Computed values

FeAsTe (space group P21/c), (010)-oriented surface, 12.1 Å slab
functional: LDA
ionization potential: 5.1 eV